{"formula": "monoclinic Cd2GeO4", "sg": "#12", "experiment": "Cd2GeO4 (amorphous): optical gap = 3.4 eV", "xc": "EV93", "calculated E_g [eV]": 0.86}
{"formula": "trigonal H2AsPZrO6", "sg": "#143", "xc": "HISS", "calculated E_g [eV]": 7.51}